hexagonal ZrSi2 (P6_422), on the lattice of TaSi2
functional: rSCAN
calculated electronic band gap: 0.0 eV
experiment: unstrained ZrSi2 (phase not stated): band gap = 0 eV (metallic, no gap)

rhombohedral In5NP2As2 (R3m), at 2 GPa
functional: LDA
calculated electronic band gap: 0.0 eV